Simulation summary

compound & space group & system & functional & remark & result \\
\hline
(010)-oriented Mo₃GeSi₅ surface & No. 44 & slab thickness = 19.3 Å & DFT-PBEsol & - & vacuum work function 4.81 eV \\
(100)-oriented RbMnSe₂ surface & No. 119 & slab thickness = 3.9 Å & DFT-r2SCAN & - & mean density of states in a window of roughly ±0.2 eV centred on E_F 0.319 states/eV per atom; electron spin polarization in an energy window around E_F 99.41 %; maximum site-projected spin moment 3.903 Bohr magnetons \\
Mn2FePt3Ni6 & P4/mmm & Ge substituting for Ni (next to 4 Mn, 4 Ni and 4 Pt), 1 in 24 & DFT-r2SCAN & doubtful & net magnetic moment of the simulation cell (spin only) 62.18 Bohr magnetons \\
PdIn & Pm-3m & - & r2SCAN-L & - & mean density of states in a window of roughly ±0.4 eV centred on E_F 0.345 states/eV per atom \\